{"compound": "MgV2Ru3", "space_group": "P4/mmm, No. 123", "method": "r²SCAN", "absorption of a small sphere in water (400 to 700 nm) [μm²/μm³]": 6.8, "absorption of a small sphere in water (700 to 1350 nm) [μm²/μm³]": 2.3}
{"compound": "Na3Sr3BiSb2", "space_group": "P-62m", "method": "r2SCAN+rVV10", "volume [Å³ per atom]": 32}
{"compound": "SrAcScO4", "space_group": "I4mm, No. 107", "method": "r²SCAN", "energy of formation [eV per atom]": -3.5}
{"compound": "Ra3Te2Se", "space_group": "P-3m1, No. 164", "method": "r2SCAN+rVV10", "volume [Å³ per atom]": 44}
{"compound": "BaAg8Zn4", "space_group": "I4/mmm, No. 139", "method": "r²SCAN", "electrons per atom (filled shells, Ba 5p)": 6.0, "band centre from the Fermi level (filled shells, Ba 5p) [eV]": -13.58, "electrons per atom (filled shells, Ag 4d)": 9.9, "band centre from the Fermi level (filled shells, Ag 4d) [eV]": -5.00, "electrons per atom (filled shells, Zn 3d)": 10, "band centre from the Fermi level (filled shells, Zn 3d) [eV]": -7.64}
{"compound": "La13Gd3O24", "space_group": "C2", "method": "r²SCAN", "electron mass (at 17° from a) [m_e]": 0.76, "electron mass (across that direction) [m_e]": 0.73}
{"compound": "Sc3MgC", "space_group": "P63/mmc", "method": "r²SCAN", "states at the Fermi level [per eV per atom]": 0.38}
{"compound": "HfFe2Pd8", "space_group": "C2/m", "method": "r²SCAN", "mean Bader charge (Hf) [e]": 1.86, "mean Bader charge (Fe) [e]": 0.77, "mean Bader charge (Pd) [e]": -0.43}
{"compound": "SrMgZn2In", "space_group": "Imm2", "method": "r²SCAN", "absorption of a small sphere in water (400 to 700 nm) [μm²/μm³]": 20, "absorption of a small sphere in water (700 to 1350 nm) [μm²/μm³]": 6.2}
{"compound": "orthorhombic BaSi2O5", "method": "r²SCAN", "field gradient Vzz (Ba) [×10²¹ V/m²]": 7.60, "field gradient's asymmetry (Ba)": 0.55, "quadrupole coupling size (Ba) [MHz]": 43.3, "highest NQR line (Ba) [MHz]": 22.7, "field gradient Vzz (Si) [×10²¹ V/m²]": -3.84, "field gradient's asymmetry (Si)": 0.08}
{"compound": "CaLa2Zn2", "space_group": "P4/mbm, No. 127", "method": "r²SCAN", "mean Bader charge (Ca) [e]": 1.03, "mean Bader charge (La) [e]": 0.97, "mean Bader charge (Zn) [e]": -1.48}
{"compound": "YCo2Al10", "space_group": "Cmcm, No. 63", "method": "r²SCAN", "states at the Fermi level per eV per atom of its element (Y 4d)": 0.67, "states at the Fermi level per eV per atom of its element (Co 3d)": 0.49, "states at the Fermi level per eV per atom of its element (Al 3p)": 0.17}
{"compound": "Ta3SnC2", "space_group": "P63/mmc, No. 194", "method": "r²SCAN", "permittivity at 633 nm (ε1)": -5.8, "permittivity at 633 nm (ε2)": 24}
{"compound": "Cs4MnGe3Br12", "space_group": "Im-3m, No. 229", "method": "r2SCAN+U+rVV10", "electrons per atom (filled shells, Ge 4p)": 1.7, "electrons per atom (filled shells, Br 4p)": 5.5, "band centre from the valence band top (filled shells, Br 4p) [eV]": -2.66}
{"compound": "Sr7Al10", "space_group": "R-3m", "method": "r²SCAN", "wavelength (dip in reflectance) [nm]": 460, "reflectance (dip in reflectance) [%]": 51}
{"compound": "WFeP", "space_group": "Pnma, No. 62", "method": "r²SCAN", "plasma frequency [eV]": 1.33, "rms Fermi velocity [×10⁵ m/s]": 1.41, "resistivity times mean free path [×10⁻¹⁶ Ω m²]": 45.1, "lowest plasma frequency [eV]": 1.16, "highest plasma frequency [eV]": 1.53, "resistivity times mean free path along best axis [×10⁻¹⁶ Ω m²]": 41.4}
{"compound": "Sc2PdGe", "space_group": "P21/m, No. 11", "method": "r²SCAN", "nearest neighbours (Pd–Ge) [Å]": 2.69, "nearest neighbours (Sc–Pd) [Å]": 2.77, "nearest neighbours (Sc–Ge) [Å]": 2.78}
{"compound": "ordered AgI0.75Br0.25", "space_group": "I-42m, No. 121", "method": "r²SCAN", "r2SCAN gap without the coupling [eV]": 1.73}
{"compound": "VOF3", "space_group": "Cm, No. 8", "method": "r2SCAN+rVV10", "mean Bader basin volume (V) [Å³]": 6.4, "mean Bader basin volume (O) [Å³]": 14.0, "mean Bader basin volume (F) [Å³]": 13.3}
{"compound": "Y4RhIr3", "space_group": "P4/mmm, No. 123", "method": "r²SCAN", "net moment [μB per atom]": 0.0}
{"compound": "CuWO4", "space_group": "P21/c, No. 14", "method": "r²SCAN", "distance to the next valence band of its spin [eV]": 0.00}
{"compound": "Ti4Mn5Al", "space_group": "P4/mmm, No. 123", "method": "r²SCAN", "net moment [μB per atom]": 0.7}
{"compound": "Mg(H2PO2)2·6H2O", "space_group": "P42/nmc, No. 137", "method": "r2SCAN+rVV10 shifted to the HSE06 gap", "onset of direct absorption at 1 per μm [eV]": 7.45, "computed onset above band gap [eV]": 0.14, "onset of direct absorption at 10 per μm [eV]": 7.88, "direct absorption at 589 nm [per μm]": 0.00, "efficiency of an ideal solar cell 0.5 μm thick by direct absorption [%]": 0.0}
{"compound": "C12H12Br2N2Zn", "space_group": "P-1, No. 2", "method": "HSE06", "computed band gap [eV]": 4.6}
{"compound": "Ag7SbTe6", "space_group": "R3", "method": "r2SCAN+rVV10", "remark": "metallic, and in good metals electrons carry most of the heat", "bulk over shear modulus": 3.63, "longitudinal sound speed [km/s]": 2.75, "transverse sound speed [km/s]": 1.23, "mean sound speed [km/s]": 1.39, "Debye temperature [K]": 140, "minimum lattice thermal conductivity [W/(m K)]": 0.33}
{"compound": "Na3Tl3FeO8", "space_group": "C2/m, No. 12", "method": "HSE06", "computed band gap [eV]": 2.0}
{"compound": "TlAc2PuO8", "space_group": "P2/m, No. 10", "method": "r2SCAN shifted to the HSE06 gap", "onset of direct absorption at 1 per μm [eV]": 3.06, "computed onset above band gap [eV]": 0.21, "onset of direct absorption at 10 per μm [eV]": 3.33, "direct absorption at 589 nm [per μm]": 0.00, "efficiency of an ideal solar cell 0.5 μm thick by direct absorption [%]": 3.9}
{"compound": "CoSe2", "space_group": "C2/m, No. 12", "method": "r²SCAN", "log moment slope with log volume": 6.07, "hydrostatic bulk modulus [GPa]": 95.3}
{"compound": "Ba4Ti3O10", "space_group": "Fmm2, No. 42", "method": "r²SCAN", "electrons per atom (filled shells, Ba 5p)": 5.9, "band centre from the valence band top (filled shells, Ba 5p) [eV]": -10.34, "electrons per atom (filled shells, Ti 3d)": 2.0, "band centre from the valence band top (filled shells, Ti 3d) [eV]": -2.78, "electrons per atom (filled shells, O 2p)": 5.1, "band centre from the valence band top (filled shells, O 2p) [eV]": -1.86}
{"compound": "Nb2VMo5", "space_group": "I4/mmm, No. 139", "method": "r²SCAN", "elastic constant (C11) [GPa]": 432, "elastic constant (C12) [GPa]": 145, "elastic constant (C13) [GPa]": 145, "elastic constant (C33) [GPa]": 429, "elastic constant (C44) [GPa]": 74.1, "elastic constant (C66) [GPa]": 74.7}
{"compound": "Mn3FeP2", "space_group": "Pmc21", "method": "r²SCAN", "electrons per atom (filled shells, Mn 3d)": 5.8, "band centre from the Fermi level (filled shells, Mn 3d) [eV]": -2.82, "electrons per atom (filled shells, Fe 3d)": 6.9, "band centre from the Fermi level (filled shells, Fe 3d) [eV]": -2.75, "electrons per atom (filled shells, P 3p)": 3.9, "band centre from the Fermi level (filled shells, P 3p) [eV]": -5.54}
{"compound": "Y3PdSi3", "space_group": "Imm2, No. 44", "method": "r²SCAN", "mean Bader basin volume (Y) [Å³]": 16.4, "mean Bader basin volume (Pd) [Å³]": 24.1, "mean Bader basin volume (Si) [Å³]": 25.1}